DFT results

DFT (r2SCAN) run on InGaZnO4 with an amorphous structure, In atom (bonded to 6 O; 2.42 Å from the defect) at interstitial H (charge -1; as a hydroxyl; nearest metals Zn at 2.3 Å, In at 2.4 Å, Zn at 2.4 Å, Zn at 2.5 Å and Zn at 2.8 Å) (remark: not checked against measurements; a learned potential made the glass; it may ionize in a larger cell; metals trap two of the electrons, and in HSE06 such forms are almost never as stable as charge +1; includes a lasting rearrangement of the glass; without the cell's charged background, about 0.2 eV higher per unit of positive charge; with the core hole its sign may differ) finished: initial-state In 1s binding-energy shift (relative to its element's mean in the defect-free film) = -0.22 eV, initial-state In 1s binding-energy shift (relative to the same atom without the defect) = 0.34 eV